DFT results

optB88-vdW run on GeBiInSe4 in I-4m2 finished: volume = 27.9 Å^3/atom
DFT (PBE) run on La4Ni3O8 in I4/mmm, +1% biaxial strain in the (001) plane finished: spin polarisation near the Fermi level = -39.76 %, largest single-site spin moment (m_max) = 0.555 μ_B, strain energy = 2.725 meV per atom, average in-plane stress (σ_xx + σ_yy)/2 (tensile > 0) = 3.247 GPa
DFT (PBE) run on Al3GaO6 in Cm, +3% biaxial strain in the (010) plane finished: lattice constant a = 12.46 Å, lattice parameter b = 2.944 Å, length of lattice vector c = 5.892 Å, ρ_calc = 3.903 g/cm^3, ⟨d_NN⟩ = 1.832 Å, minimum distance from O to its nearest neighbors = 1.777 Å
EAM (force field) run on CoPtNiAl in Pmmm finished: volume = 13.0 Å^3/atom